Q: What does r2SCAN+D3(BJ) give for monoclinic Zr₄TeSSe₆ (Pm)?
A: The enthalpy of mixing ΔH_mix from the Pmn21 end members Zr₂SSe₃ and Zr₂TeSe₃ is 1.957 meV atom⁻¹.